Simulation summary

| Compound | Space group | System | Method | Remark | Result |
|---|---|---|---|---|---|
| Mg6SSe3Te2 | P3m1, no. 156 | - | DFT (PBEsol) | - | harmonic mean of the directional hole effective masses 0.512 m_0 |
| W3TaGeSi7 | Imm2, no. 44 | - | r2SCAN meta-GGA | - | DOS within ~0.4 eV of EF 0.226 states/eV per atom |
| CuGaAl | Fmmm, no. 69 | - | PET-MAD-S 1.6 (machine-learned potential) | without LO-TO splitting | highest phonon wavenumber at q = 0 (without LO–TO splitting) 312 cm^-1 |
| Fe7Ni | C2/m, no. 12 | under biaxial strain of -2% in the (001) plane | PET-OMat-S (machine-learned potential) | - | strain energy 9.386 meV atom⁻¹; avg. in-plane stress (+ = tension) -6.743 GPa |
| SnZnO2 | P-4m2, no. 115 | - | DFT (PBE) | - | E_f -1.06 eV/atom |
| orthorhombic platinum silicide | - | uniaxial strain ∥ [001]: +1% | revPBE | - | DOS within ~0.2 eV of EF 0.259 states/eV per atom; strain energy 0.940 meV atom⁻¹; uniaxial stress σ (positive in tension) 1.738 GPa |
| Mg2YSbO2 | I4/mmm, no. 139 | 4 GPa | DFT (PBEsol) | - | calculated energy band gap 0.00 eV |
| MoSi2-type Zr2Pd | I4/mmm, no. 139 | - | DFT (PBEsol) | - | θD from elastic constants 312.4 K |
| InAlO3 | R32 | - | HSE06@PBE | - | calculated Eg^dir 4.237 eV |
| InGa2N3 | I-4m2, no. 119 | uniaxial strain ∥ [001]: +1% | GFN1-xTB (tight binding) | - | strain energy 0.354 meV atom⁻¹; uniaxial stress σ (positive in tension) 0.795 GPa |
| MoCo2Si | Fm-3m, no. 225 | in the CrCo2Si lattice | DFT (PBEsol) | - | average nearest-neighbor distance 2.416 Å; mean distance between the molybdenum site and the 8 closest atoms 2.416 Å |
| pyrophanite (manganese titanate) | R-3, no. 148 | under biaxial strain of -3% in the (0001) plane | DFT (PBEsol) | - | electron band mass 1.93 m_0 |
| TaNb4C5 | C2/m | - | DFT (PBEsol) | - | average volume per atom 11.0 Å³ per atom |
| Ge7Si | P3m1, no. 156 | - | B3PW91 | - | calculated energy band gap 0.96 eV |
| Si2CN4 | Aea2, no. 41 | under biaxial strain of -1.2% in the (001) plane | DFT (PBEsol) | - | calculated energy band gap 4.30 eV |
| Pd2AuHg | Fm-3m | - | r2SCAN meta-GGA | doubtful: the cell is unstable against strain in DFT | second-order elastic constant C11 130.8 GPa; second-order elastic constant C12 154.0 GPa; second-order elastic constant C44 74.86 GPa |